First-principles data

## LiAc2AgO4 (No. 2)
r2SCAN results
formation enthalpy: -2.6 eV atom⁻¹

## CuZn9S9I (No. 26)
r2SCAN+rVV10 results
formation enthalpy: -0.9 eV atom⁻¹

## AlVW2O10 (No. 81)
r2SCAN results
formation enthalpy: -2.5 eV atom⁻¹

## NbPtAl (No. 216)
r2SCAN results
formation enthalpy: -0.8 eV atom⁻¹

## Sr3CuO2(O2)2 (No. 14)
r2SCAN+U results
formation enthalpy: -2.1 eV atom⁻¹

## KSr2VO5 (No. 140)
PBEsol results
formation enthalpy: -2.6 eV atom⁻¹

## TiF4 (No. 1)
r2SCAN+U+rVV10 results
formation enthalpy: -3.5 eV atom⁻¹
experimental value: TiF4 (Pnma): formation enthalpy -1650 kJ/mol, or -3.41 eV/atom (298 K)

## CuHgBe2InTe5 (No. 1)
HSE06 results
formation enthalpy: -0.4 eV atom⁻¹

## Zr2CoSb2 (No. 216)
r2SCAN results
formation enthalpy: -0.7 eV atom⁻¹

## AlZr3GeSiSe3 (No. 6)
r2SCAN results
formation enthalpy: -1.2 eV atom⁻¹

## Ca3Ga2P4 (C2/c)
r2SCAN results
formation enthalpy: -1.0 eV atom⁻¹

## Zn4Te3Se (No. 215)
r2SCAN+rVV10 results
formation enthalpy: -0.6 eV atom⁻¹